Relaxed structures from a DFT study of Sb on Mo's site at the ⟨100⟩ edge dislocation in Mo (Im-3m)

They can include metastable forms and reference structures, such as a clean host or a free molecule. Learned potentials proposed many of the starting structures, and made any amorphous part.

The defect in the dipole's cell (Mo587Sb), relaxed in PBEsol with the first 380 atoms held:
588
Lattice="33.1361 0 0 0.0801 30.9729 2.2131 0 0 8.8525" pbc="T T T"
Mo 2.434 0.115 2.214
Mo 15.677 0.063 2.215
Mo 5.752 0.269 2.214
Mo 12.323 0.321 2.215
Mo 9.05 0.395 2.215
Mo 17.471 2.063 2.214
Mo 3.99 2.324 2.214
Mo 14.122 2.3 2.215
Mo 7.349 2.524 2.214
Mo 10.694 2.629 2.215
Mo 15.973 4.303 2.215
Mo 5.458 4.538 2.214
Mo 12.685 4.525 2.216
Mo 8.857 4.796 2.215
Mo 11.289 6.626 2.218
Mo 14.548 6.554 2.215
Mo 6.757 6.777 2.215
Mo 13.34 8.846 2.216
Mo 7.712 9.121 2.216
Mo 10.466 9.086 2.216
Mo 14.979 11.032 2.215
Mo 12.019 11.245 2.215
Mo 6.087 11.284 2.215
Mo 9.059 11.44 2.216
Mo 16.539 13.212 2.215
Mo 13.554 13.409 2.215
Mo 4.524 13.46 2.214
Mo 7.526 13.598 2.215
Mo 10.556 13.59 2.215
Mo 18.055 15.391 2.215
Mo 2.993 15.645 2.214
Mo 15.066 15.583 2.214
Mo 6.005 15.781 2.215
Mo 9.036 15.83 2.215
Mo 12.066 15.757 2.214
Mo 19.566 17.566 2.213
Mo 1.456 17.835 2.215
Mo 16.581 17.763 2.214
Mo 13.58 17.935 2.214
Mo 4.477 17.969 2.215
Mo 10.555 18.044 2.214
Mo 7.514 18.054 2.215
Mo 24.062 19.534 2.213
Mo 21.101 19.73 2.213
Mo 27.034 19.691 2.214
Mo 18.141 19.942 2.214
Mo 30.007 19.87 2.215
Mo 33.016 20.023 2.215
Mo 15.141 20.119 2.214
Mo 2.918 20.157 2.215
Mo 12.102 20.246 2.214
Mo 5.977 20.26 2.215
Mo 9.043 20.297 2.214
Mo 22.655 21.888 2.212
Mo 25.409 21.853 2.213
Mo 28.334 22.049 2.214
Mo 19.781 22.128 2.212
Mo 31.36 22.201 2.214
Mo 1.3 22.333 2.214
Mo 16.776 22.287 2.213
Mo 4.4 22.446 2.214
Mo 13.705 22.431 2.213
Mo 7.506 22.517 2.214
Mo 10.61 22.515 2.213
Mo 26.363 24.197 2.214
Mo 21.832 24.349 2.211
Mo 18.573 24.421 2.213
Mo 29.548 24.352 2.214
Mo 32.73 24.48 2.214
Mo 2.761 24.602 2.214
Mo 15.397 24.58 2.213
Mo 5.925 24.702 2.214
Mo 9.081 24.747 2.214
Mo 12.236 24.702 2.214
Mo 24.264 26.178 2.214
Mo 20.435 26.449 2.213
Mo 27.663 26.436 2.214
Mo 30.955 26.588 2.214
Mo 1.064 26.721 2.214
Mo 17.148 26.671 2.214
Mo 4.29 26.847 2.214
Mo 13.915 26.841 2.214
Mo 7.504 26.938 2.214
Mo 10.705 26.945 2.214
Mo 22.427 28.345 2.214
Mo 25.771 28.451 2.214
Mo 29.13 28.65 2.214
Mo 18.998 28.674 2.214
Mo 32.45 28.802 2.214
Mo 2.599 28.945 2.214
Mo 15.65 28.911 2.214
Mo 5.874 29.08 2.214
Mo 12.366 29.101 2.214
Mo 9.124 29.161 2.214
Mo 20.797 30.653 2.214
Mo 17.444 30.911 2.214
Mo 4.091 0.192 4.427
Mo 13.983 0.196 4.428
Mo 7.407 0.346 4.428
Mo 10.68 0.395 4.428
Mo 15.801 2.174 4.428
Mo 5.661 2.414 4.427
Mo 12.339 2.514 4.428
Mo 9 2.595 4.428
Mo 14.342 4.405 4.428
Mo 7.144 4.661 4.428
Mo 10.455 4.899 4.429
Mo 16.128 6.475 4.428
Mo 12.932 6.615 4.43
Mo 5.148 6.69 4.428
Mo 8.415 6.878 4.427
Mo 14.824 8.769 4.429
Mo 11.86 8.926 4.429
Mo 6.259 9.002 4.428
Mo 9.098 9.301 4.43
Mo 16.474 10.94 4.428
Mo 13.495 11.123 4.428
Mo 4.602 11.191 4.428
Mo 7.555 11.398 4.428
Mo 10.557 11.389 4.429
Mo 15.046 13.31 4.428
Mo 6.022 13.54 4.428
Mo 12.062 13.508 4.428
Mo 9.043 13.622 4.428
Mo 16.56 15.487 4.427
Mo 4.498 15.715 4.428
Mo 13.567 15.676 4.427
Mo 7.518 15.821 4.428
Mo 10.553 15.811 4.428
Mo 21.059 17.467 4.427
Mo 18.075 17.664 4.427
Mo 33.089 17.759 4.428
Mo 2.965 17.906 4.428
Mo 15.084 17.856 4.427
Mo 5.994 18.022 4.428
Mo 12.071 18.002 4.427
Mo 9.035 18.062 4.428
Mo 22.563 19.585 4.426
Mo 25.565 19.577 4.427
Mo 28.519 19.783 4.427
Mo 19.626 19.851 4.427
Mo 31.508 19.949 4.428
Mo 16.647 20.034 4.427
Mo 1.396 20.094 4.428
Mo 4.446 20.214 4.428
Mo 13.624 20.189 4.427
Mo 7.51 20.289 4.427
Mo 10.575 20.283 4.427
Mo 24.022 21.673 4.425
Mo 21.261 22.048 4.425
Mo 26.861 21.973 4.427
Mo 29.839 22.131 4.427
Mo 18.297 22.206 4.426
Mo 32.895 22.269 4.428
Mo 2.85 22.392 4.428
Mo 15.249 22.365 4.427
Mo 5.954 22.488 4.427
Mo 9.06 22.527 4.427
Mo 12.161 22.481 4.427
Mo 24.705 24.096 4.428
Mo 27.972 24.284 4.427
Mo 20.189 24.36 4.425
Mo 31.15 24.417 4.427
Mo 1.182 24.542 4.427
Mo 16.993 24.499 4.427
Mo 13.82 24.648 4.426
Mo 4.346 24.657 4.427
Mo 7.506 24.734 4.427
Mo 10.661 24.736 4.427
Mo 22.665 26.076 4.426
Mo 25.977 26.314 4.427
Mo 29.329 26.518 4.427
Mo 18.779 26.569 4.427
Mo 32.583 26.655 4.427
Mo 2.68 26.786 4.427
Mo 15.537 26.76 4.427
Mo 5.898 26.898 4.427
Mo 12.31 26.905 4.427
Mo 9.107 26.956 4.427
Mo 24.12 28.38 4.427
Mo 20.781 28.46 4.426
Mo 27.459 28.56 4.428
Mo 30.798 28.727 4.428
Mo 17.319 28.801 4.427
Mo 0.96 28.874 4.427
Mo 4.24 29.016 4.427
Mo 14.005 29.014 4.428
Mo 7.503 29.132 4.427
Mo 10.745 29.151 4.428
Mo 19.138 30.778 4.427
Mo 2.434 0.115 6.641
Mo 15.677 0.063 6.641
Mo 5.753 0.269 6.64
Mo 12.323 0.321 6.641
Mo 9.05 0.395 6.641
Mo 17.471 2.063 6.641
Mo 3.99 2.324 6.64
Mo 14.122 2.3 6.641
Mo 7.349 2.524 6.641
Mo 10.694 2.629 6.641
Mo 15.973 4.303 6.641
Mo 5.458 4.538 6.64
Mo 12.685 4.525 6.642
Mo 8.857 4.797 6.641
Mo 11.289 6.626 6.643
Mo 14.548 6.554 6.642
Mo 6.757 6.777 6.641
Mo 13.34 8.846 6.643
Mo 7.712 9.121 6.642
Mo 10.466 9.086 6.643
Mo 14.979 11.032 6.641
Mo 12.019 11.245 6.641
Mo 6.087 11.284 6.641
Mo 9.059 11.44 6.642
Mo 16.539 13.212 6.641
Mo 13.554 13.409 6.641
Mo 4.524 13.46 6.64
Mo 7.526 13.598 6.641
Mo 10.556 13.59 6.641
Mo 18.055 15.391 6.641
Mo 2.993 15.645 6.641
Mo 15.066 15.583 6.64
Mo 6.005 15.781 6.641
Mo 9.036 15.83 6.641
Mo 12.066 15.757 6.641
Mo 19.566 17.566 6.64
Mo 1.456 17.835 6.641
Mo 16.581 17.763 6.64
Mo 13.58 17.935 6.64
Mo 4.477 17.969 6.641
Mo 10.555 18.044 6.64
Mo 7.514 18.054 6.641
Mo 24.062 19.534 6.639
Mo 21.101 19.73 6.64
Mo 27.034 19.691 6.64
Mo 18.141 19.942 6.64
Mo 30.007 19.87 6.641
Mo 33.016 20.023 6.641
Mo 15.141 20.119 6.64
Mo 2.918 20.157 6.641
Mo 12.102 20.246 6.64
Mo 5.977 20.26 6.641
Mo 9.043 20.297 6.64
Mo 22.655 21.888 6.638
Mo 25.409 21.853 6.639
Mo 28.334 22.049 6.641
Mo 19.781 22.128 6.638
Mo 31.36 22.201 6.641
Mo 1.3 22.333 6.641
Mo 16.776 22.287 6.639
Mo 4.4 22.446 6.641
Mo 13.705 22.431 6.64
Mo 7.506 22.517 6.64
Mo 10.61 22.515 6.64
Mo 26.363 24.197 6.64
Mo 21.832 24.348 6.638
Mo 18.573 24.421 6.639
Mo 29.548 24.352 6.64
Mo 32.73 24.48 6.64
Mo 2.761 24.602 6.641
Mo 15.397 24.58 6.64
Mo 5.925 24.702 6.64
Mo 9.081 24.747 6.64
Mo 12.236 24.702 6.64
Mo 24.264 26.178 6.64
Mo 20.435 26.449 6.639
Mo 27.662 26.436 6.641
Mo 30.955 26.588 6.64
Mo 1.064 26.721 6.64
Mo 17.148 26.671 6.64
Mo 4.29 26.847 6.64
Mo 13.915 26.841 6.64
Mo 7.504 26.938 6.64
Mo 10.705 26.945 6.64
Mo 22.427 28.345 6.64
Mo 25.771 28.451 6.64
Mo 29.13 28.65 6.641
Mo 18.998 28.674 6.64
Mo 32.45 28.802 6.641
Mo 2.599 28.945 6.64
Mo 15.65 28.911 6.64
Mo 5.874 29.08 6.64
Mo 12.366 29.101 6.641
Mo 9.124 29.161 6.64
Mo 20.797 30.653 6.64
Mo 17.444 30.911 6.64
Mo 4.091 0.192 8.854
Mo 13.983 0.196 8.854
Mo 7.407 0.346 8.854
Mo 10.68 0.395 8.855
Mo 15.801 2.174 8.855
Mo 5.661 2.414 8.854
Mo 12.339 2.514 8.855
Mo 9 2.595 8.855
Mo 14.341 4.405 8.855
Mo 7.144 4.661 8.855
Mo 10.456 4.897 8.856
Mo 16.128 6.475 8.855
Mo 12.932 6.615 8.857
Mo 5.148 6.69 8.855
Mo 8.415 6.878 8.854
Mo 14.824 8.769 8.856
Mo 11.86 8.926 8.856
Mo 6.259 9.002 8.855
Mo 9.098 9.301 8.856
Mo 16.474 10.94 8.855
Mo 13.495 11.123 8.855
Mo 4.602 11.192 8.854
Mo 7.555 11.398 8.854
Mo 10.557 11.389 8.855
Mo 15.046 13.31 8.855
Mo 6.022 13.54 8.855
Mo 12.062 13.508 8.855
Mo 9.043 13.622 8.855
Mo 16.56 15.487 8.854
Mo 4.498 15.715 8.855
Mo 13.567 15.676 8.854
Mo 7.518 15.821 8.855
Mo 10.553 15.811 8.854
Mo 21.059 17.467 8.853
Mo 18.075 17.664 8.854
Mo 33.089 17.759 8.855
Mo 2.965 17.906 8.854
Mo 15.084 17.856 8.854
Mo 5.994 18.022 8.855
Mo 12.071 18.002 8.854
Mo 9.035 18.062 8.854
Mo 22.563 19.585 8.853
Mo 25.565 19.577 8.854
Mo 28.519 19.783 8.854
Mo 19.626 19.851 8.853
Mo 31.508 19.949 8.854
Mo 16.647 20.034 8.854
Mo 1.396 20.094 8.855
Mo 4.446 20.214 8.854
Mo 13.624 20.189 8.854
Mo 7.51 20.289 8.854
Mo 10.575 20.283 8.854
Mo 24.022 21.673 8.852
Mo 21.261 22.048 8.852
Mo 26.862 21.973 8.853
Mo 29.839 22.131 8.854
Mo 18.297 22.206 8.853
Mo 32.895 22.269 8.854
Mo 2.85 22.392 8.854
Mo 15.249 22.365 8.853
Mo 5.954 22.488 8.854
Mo 9.06 22.527 8.854
Mo 12.161 22.481 8.854
Mo 24.705 24.096 8.854
Mo 27.972 24.284 8.854
Mo 20.189 24.36 8.852
Mo 31.15 24.417 8.854
Mo 1.182 24.542 8.854
Mo 16.992 24.499 8.854
Mo 13.82 24.648 8.853
Mo 4.346 24.657 8.854
Mo 7.506 24.734 8.854
Mo 10.661 24.736 8.853
Mo 22.666 26.076 8.853
Mo 25.977 26.314 8.854
Mo 29.329 26.518 8.854
Mo 18.779 26.569 8.853
Mo 32.583 26.655 8.854
Mo 2.68 26.786 8.854
Mo 15.537 26.76 8.854
Mo 5.898 26.898 8.854
Mo 12.31 26.905 8.854
Mo 9.107 26.956 8.854
Mo 24.121 28.38 8.854
Mo 20.781 28.46 8.853
Mo 27.459 28.56 8.855
Mo 30.798 28.727 8.854
Mo 17.319 28.801 8.854
Mo 0.96 28.874 8.854
Mo 4.24 29.016 8.854
Mo 14.005 29.014 8.854
Mo 7.503 29.132 8.854
Mo 10.745 29.151 8.854
Mo 19.138 30.778 8.854
Mo 23.996 1.814 2.216
Mo 20.753 1.872 2.214
Mo 27.246 1.891 2.212
Mo 30.523 2.028 2.216
Mo 0.673 2.171 2.214
Mo 22.414 4.026 2.215
Mo 25.614 4.024 2.21
Mo 19.204 4.133 2.215
Mo 28.833 4.116 2.211
Mo 32.059 4.25 2.215
Mo 2.168 4.386 2.215
Mo 24.028 6.22 2.205
Mo 20.881 6.272 2.216
Mo 27.196 6.266 2.213
Mo 17.723 6.394 2.215
Mo 30.372 6.365 2.205
Mo 0.394 6.493 2.217
Mo 3.574 6.622 2.214
Mo 19.41 8.543 2.217
Mo 22.498 8.46 2.219
Mo 25.579 8.458 2.161
Mo 28.757 8.531 2.163
Mo 31.833 8.643 2.22
Mo 16.342 8.687 2.215
Mo 1.766 8.773 2.216
Mo 4.789 8.926 2.214
Mo 21.014 10.729 2.217
Mo 24.068 10.685 2.205
Mo 27.144 10.726 2.21
Mo 30.212 10.825 2.205
Mo 17.979 10.856 2.214
Mo 0.108 10.952 2.216
Mo 3.115 11.105 2.213
Mo 22.564 12.933 2.215
Mo 25.605 12.932 2.209
Mo 19.539 13.041 2.215
Mo 28.646 13.018 2.209
Mo 31.666 13.142 2.215
Mo 1.533 13.296 2.215
Mo 24.083 15.145 2.216
Mo 21.054 15.219 2.214
Mo 27.115 15.197 2.212
Mo 30.128 15.33 2.217
Mo 33.129 15.488 2.215
Mo 22.563 17.388 2.212
Mo 25.594 17.378 2.214
Mo 28.597 17.516 2.215
Mo 31.59 17.683 2.214
Mo 24.071 30.579 2.214
Mo 27.368 30.702 2.215
Mo 30.687 30.858 2.214
Mo 0.777 0.038 4.427
Mo 22.369 1.817 4.427
Mo 25.616 1.838 4.427
Mo 19.11 1.96 4.427
Mo 28.883 1.954 4.428
Mo 32.17 2.092 4.428
Mo 2.328 2.245 4.427
Mo 24.011 4.012 4.427
Mo 20.813 4.067 4.428
Mo 27.222 4.056 4.428
Mo 17.583 4.215 4.428
Mo 30.446 4.179 4.428
Mo 0.535 4.317 4.428
Mo 3.791 4.457 4.427
Mo 22.448 6.233 4.428
Mo 25.575 6.184 4.427
Mo 19.298 6.325 4.428
Mo 28.819 6.26 4.428
Mo 31.95 6.427 4.428
Mo 1.973 6.556 4.428
Mo 24.062 8.448 4.428
Mo 20.972 8.493 4.428
Sb 27.168 8.475 4.428
Mo 17.875 8.609 4.428
Mo 30.269 8.583 4.427
Mo 0.214 8.705 4.428
Mo 3.278 8.844 4.428
Mo 22.538 10.699 4.427
Mo 25.581 10.742 4.427
Mo 19.494 10.786 4.428
Mo 28.703 10.817 4.428
Mo 31.734 10.888 4.428
Mo 1.616 11.025 4.428
Mo 24.081 12.921 4.427
Mo 21.05 12.973 4.427
Mo 27.127 12.972 4.427
Mo 18.036 13.118 4.428
Mo 30.158 13.074 4.428
Mo 33.167 13.216 4.427
Mo 3.028 13.378 4.427
Mo 22.563 15.172 4.427
Mo 25.601 15.158 4.427
Mo 19.55 15.301 4.428
Mo 28.624 15.264 4.427
Mo 31.632 15.414 4.428
Mo 1.495 15.569 4.428
Mo 24.077 17.355 4.427
Mo 27.098 17.435 4.427
Mo 30.093 17.598 4.428
Mo 22.439 30.575 4.426
Mo 25.712 30.625 4.427
Mo 29.031 30.779 4.427
Mo 32.345 30.932 4.426
Mo 23.996 1.813 6.639
Mo 20.753 1.872 6.641
Mo 27.247 1.891 6.644
Mo 30.523 2.028 6.64
Mo 0.673 2.171 6.641
Mo 22.414 4.026 6.64
Mo 25.614 4.024 6.645
Mo 19.204 4.132 6.64
Mo 28.833 4.116 6.645
Mo 32.059 4.249 6.64
Mo 2.168 4.386 6.64
Mo 24.028 6.22 6.65
Mo 20.881 6.271 6.639
Mo 27.195 6.267 6.642
Mo 17.722 6.394 6.642
Mo 0.394 6.493 6.639
Mo 3.574 6.622 6.641
Mo 19.41 8.543 6.639
Mo 22.498 8.459 6.636
Mo 31.833 8.642 6.636
Mo 16.342 8.687 6.642
Mo 1.766 8.773 6.639
Mo 4.79 8.926 6.641
Mo 21.015 10.729 6.639
Mo 24.068 10.685 6.649
Mo 27.144 10.725 6.645
Mo 17.979 10.855 6.642
Mo 0.108 10.952 6.639
Mo 3.115 11.105 6.641
Mo 22.564 12.933 6.64
Mo 25.605 12.932 6.645
Mo 19.539 13.041 6.64
Mo 28.646 13.018 6.646
Mo 31.666 13.142 6.64
Mo 1.533 13.296 6.64
Mo 24.083 15.145 6.638
Mo 21.053 15.219 6.641
Mo 27.115 15.197 6.642
Mo 30.128 15.329 6.638
Mo 33.129 15.489 6.641
Mo 22.563 17.388 6.641
Mo 25.594 17.378 6.641
Mo 28.597 17.517 6.641
Mo 31.59 17.683 6.642
Mo 24.069 30.578 6.64
Mo 27.368 30.704 6.641
Mo 30.689 30.856 6.641
Mo 30.371 6.365 6.65
Mo 25.579 8.458 6.692
Mo 28.757 8.531 6.694
Mo 30.212 10.825 6.65
Mo 0.779 0.037 8.854
Mo 22.373 1.82 8.853
Mo 25.617 1.838 8.854
Mo 19.114 1.96 8.854
Mo 28.881 1.955 8.854
Mo 32.164 2.097 8.854
Mo 2.324 2.246 8.853
Mo 24.013 4.013 8.854
Mo 20.809 4.068 8.854
Mo 27.222 4.088 8.854
Mo 17.582 4.214 8.854
Mo 30.441 4.183 8.854
Mo 0.54 4.319 8.854
Mo 3.793 4.456 8.854
Mo 22.457 6.239 8.854
Mo 25.611 6.229 8.854
Mo 19.297 6.325 8.854
Mo 28.778 6.306 8.854
Mo 31.941 6.432 8.855
Mo 1.974 6.557 8.854
Mo 24.051 8.446 8.854
Mo 20.962 8.493 8.854
Mo 27.167 8.488 8.854
Mo 17.872 8.609 8.855
Mo 30.281 8.582 8.854
Mo 0.224 8.705 8.854
Mo 3.282 8.844 8.854
Mo 22.543 10.69 8.853
Mo 25.607 10.697 8.853
Mo 19.494 10.786 8.854
Mo 28.68 10.773 8.854
Mo 31.728 10.879 8.854
Mo 1.616 11.026 8.854
Mo 24.084 12.916 8.853
Mo 27.127 12.942 8.853
Mo 21.048 12.973 8.854
Mo 18.035 13.119 8.854
Mo 30.158 13.072 8.854
Mo 0.033 13.217 8.854
Mo 3.029 13.379 8.853
Mo 22.566 15.167 8.853
Mo 25.603 15.156 8.853
Mo 19.553 15.299 8.854
Mo 28.623 15.263 8.854
Mo 31.629 15.411 8.854
Mo 1.493 15.568 8.854
Mo 24.078 17.353 8.853
Mo 27.099 17.437 8.853
Mo 30.093 17.597 8.854
Mo 22.439 30.575 8.854
Mo 25.713 30.625 8.854
Mo 29.031 30.78 8.854
Mo 32.345 30.932 8.856

The defect in the perfect supercell (Mo251Sb), relaxed in PBEsol with the first 46 atoms held:
252
Lattice="21.9088 0 0 10.9544 19.9182 0 0 0 8.8525" pbc="T T T"
Mo 10.954 2.213 0
Mo 10.954 6.639 0
Mo 9.39 8.853 0
Mo 12.519 8.853 0
Mo 17.214 11.066 0
Mo 20.344 11.066 0
Mo 23.474 11.066 0
Mo 26.604 11.066 0
Mo 21.909 13.279 0
Mo 21.909 17.705 0
Mo 10.954 0 2.213
Mo 10.954 4.426 2.213
Mo 9.39 6.639 2.213
Mo 12.519 6.639 2.213
Mo 7.825 8.853 2.213
Mo 10.954 8.853 2.213
Mo 14.084 8.853 2.213
Mo 18.779 11.066 2.213
Mo 21.909 11.066 2.213
Mo 25.039 11.066 2.213
Mo 20.344 13.279 2.213
Mo 23.474 13.279 2.213
Mo 21.909 15.492 2.213
Mo 10.954 2.213 4.426
Mo 10.954 6.639 4.426
Mo 9.39 8.853 4.426
Mo 12.519 8.853 4.426
Mo 17.214 11.066 4.426
Mo 20.344 11.066 4.426
Mo 23.474 11.066 4.426
Mo 26.604 11.066 4.426
Mo 21.909 13.279 4.426
Mo 21.909 17.705 4.426
Mo 10.954 0 6.639
Mo 10.954 4.426 6.639
Mo 9.39 6.639 6.639
Mo 12.519 6.639 6.639
Mo 7.825 8.853 6.639
Mo 10.954 8.853 6.639
Mo 14.084 8.853 6.639
Mo 18.779 11.066 6.639
Mo 21.909 11.066 6.639
Mo 25.039 11.066 6.639
Mo 20.344 13.279 6.639
Mo 23.474 13.279 6.639
Mo 21.909 15.492 6.639
Sb 0 0 0
Mo 6.251 0 0
Mo 9.388 0 0
Mo 12.521 0 -0.001
Mo 15.658 0 -0.001
Mo 18.772 0.001 0.001
Mo 4.706 2.22 -0.001
Mo 14.081 2.214 0
Mo 17.201 2.22 0
Mo 1.601 2.267 0
Mo 20.302 2.271 0
Mo 3.135 4.432 0
Mo 6.258 4.428 -0.001
Mo 9.39 4.426 -0.001
Mo 12.518 4.426 0
Mo 15.65 4.429 0
Mo 4.699 6.647 -0.001
Mo 7.829 6.641 -0.001
Mo 14.08 6.642 0
Mo 17.209 6.648 0
Mo 23.474 6.643 0
Mo 6.259 8.85 0
Mo 15.649 8.851 0
Mo 18.779 8.854 -0.001
Mo 21.909 8.852 0
Mo 25.039 8.854 -0.001
Mo 7.824 11.064 0
Mo 10.954 11.067 0
Mo 14.085 11.064 0
Mo 9.389 13.276 0
Mo 12.521 13.276 0.001
Mo 15.655 13.27 0
Mo 18.782 13.277 -0.001
Mo 25.035 13.277 0
Mo 28.164 13.271 0.001
Mo 10.954 15.474 0.001
Mo 14.09 15.485 0.001
Mo 17.213 15.489 0
Mo 20.345 15.492 -0.001
Mo 23.473 15.492 0
Mo 26.605 15.49 0
Mo 29.728 15.486 -0.001
Mo 12.561 17.648 0
Mo 15.662 17.698 0
Mo 18.782 17.704 -0.001
Mo 25.036 17.704 0.001
Mo 28.157 17.698 0.001
Mo 31.262 17.652 0
Mo 4.708 0.001 2.208
Mo 7.83 0.001 2.209
Mo 14.079 0 2.213
Mo 17.199 0 2.211
Mo 3.14 2.22 2.222
Mo 6.263 2.215 2.211
Mo 9.39 2.213 2.213
Mo 12.518 2.213 2.214
Mo 15.645 2.214 2.212
Mo 18.766 2.22 2.222
Mo 21.908 2.217 2.211
Mo 4.698 4.43 2.213
Mo 7.827 4.427 2.212
Mo 14.082 4.427 2.213
Mo 17.212 4.43 2.213
Mo 20.342 4.438 2.217
Mo 23.477 4.438 2.218
Mo 6.261 6.64 2.214
Mo 15.648 6.641 2.214
Mo 18.779 6.638 2.21
Mo 21.908 6.642 2.215
Mo 25.039 6.638 2.211
Mo 17.214 8.857 2.213
Mo 20.344 8.854 2.213
Mo 23.475 8.855 2.213
Mo 26.605 8.857 2.213
Mo 6.258 11.06 2.214
Mo 9.389 11.064 2.213
Mo 12.519 11.064 2.214
Mo 15.65 11.061 2.215
Mo 7.824 13.279 2.211
Mo 10.955 13.277 2.216
Mo 14.086 13.279 2.211
Mo 17.215 13.277 2.213
Mo 26.603 13.277 2.213
Mo 9.386 15.481 2.217
Mo 12.52 15.48 2.22
Mo 15.651 15.488 2.213
Mo 18.781 15.491 2.212
Mo 25.036 15.49 2.213
Mo 28.165 15.488 2.213
Mo 10.956 17.7 2.214
Mo 14.096 17.699 2.223
Mo 17.218 17.703 2.212
Mo 20.345 17.705 2.214
Mo 23.473 17.704 2.214
Mo 26.6 17.705 2.211
Mo 29.723 17.697 2.222
Mo 1.601 0 2.262
Mo 20.303 0 2.262
Mo 0 0 4.426
Mo 3.141 0.001 4.426
Mo 6.258 0 4.425
Mo 9.392 0 4.424
Mo 12.517 0 4.428
Mo 15.65 0 4.427
Mo 18.768 -0.001 4.426
Mo 1.569 2.224 4.427
Mo 4.698 2.213 4.426
Mo 7.828 2.214 4.425
Mo 14.08 2.213 4.427
Mo 17.211 2.213 4.427
Mo 20.34 2.223 4.425
Mo 3.13 4.43 4.426
Mo 6.261 4.427 4.426
Mo 9.39 4.427 4.426
Mo 12.517 4.427 4.426
Mo 15.646 4.427 4.426
Mo 18.778 4.429 4.426
Mo 21.909 4.415 4.426
Mo 4.697 6.644 4.426
Mo 7.826 6.64 4.426
Mo 14.083 6.64 4.426
Mo 17.214 6.643 4.426
Mo 20.345 6.643 4.425
Mo 23.474 6.644 4.426
Mo 15.649 8.85 4.426
Mo 6.261 8.851 4.426
Mo 18.779 8.854 4.425
Mo 21.908 8.855 4.426
Mo 25.039 8.853 4.426
Mo 7.824 11.066 4.426
Mo 10.955 11.064 4.426
Mo 14.085 11.065 4.427
Mo 9.389 13.275 4.426
Mo 12.518 13.276 4.427
Mo 15.65 13.275 4.426
Mo 18.78 13.278 4.426
Mo 25.038 13.278 4.426
Mo 28.167 13.274 4.426
Mo 10.955 15.504 4.427
Mo 14.085 15.489 4.426
Mo 17.216 15.491 4.426
Mo 20.346 15.491 4.426
Mo 23.473 15.491 4.426
Mo 26.603 15.491 4.426
Mo 29.733 15.488 4.426
Mo 12.523 17.695 4.428
Mo 15.652 17.705 4.426
Mo 18.783 17.705 4.426
Mo 25.035 17.704 4.427
Mo 28.165 17.705 4.426
Mo 31.294 17.694 4.425
Mo 1.606 0 6.59
Mo 4.709 0 6.642
Mo 7.829 0 6.639
Mo 14.079 -0.001 6.643
Mo 17.2 -0.001 6.644
Mo 20.308 0 6.59
Mo 3.14 2.221 6.63
Mo 6.263 2.213 6.641
Mo 9.39 2.214 6.638
Mo 12.518 2.213 6.639
Mo 15.645 2.215 6.641
Mo 18.767 2.219 6.63
Mo 21.908 2.219 6.639
Mo 4.698 4.43 6.64
Mo 7.827 4.428 6.639
Mo 14.082 4.427 6.64
Mo 17.212 4.43 6.639
Mo 20.343 4.438 6.633
Mo 23.478 4.438 6.635
Mo 6.261 6.641 6.639
Mo 15.648 6.641 6.639
Mo 18.777 6.639 6.641
Mo 21.908 6.641 6.636
Mo 25.039 6.639 6.642
Mo 17.213 8.857 6.638
Mo 20.344 8.855 6.638
Mo 23.475 8.855 6.639
Mo 26.605 8.857 6.638
Mo 6.259 11.061 6.639
Mo 9.389 11.064 6.639
Mo 12.519 11.064 6.639
Mo 15.649 11.061 6.639
Mo 7.824 13.28 6.641
Mo 10.955 13.277 6.637
Mo 14.085 13.28 6.642
Mo 17.215 13.277 6.638
Mo 26.602 13.278 6.639
Mo 9.387 15.481 6.634
Mo 12.521 15.481 6.635
Mo 15.652 15.488 6.64
Mo 18.782 15.491 6.639
Mo 25.037 15.491 6.641
Mo 28.166 15.488 6.64
Mo 10.955 17.701 6.641
Mo 14.097 17.698 6.63
Mo 17.218 17.704 6.641
Mo 20.345 17.705 6.638
Mo 23.473 17.705 6.639
Mo 26.6 17.703 6.641
Mo 29.723 17.699 6.63
Mo 3.137 -0.001 8.852
Mo 7.827 2.214 8.852
Mo 18.774 4.433 8.851
Mo 21.909 4.444 8.852
Mo 20.342 6.643 8.851
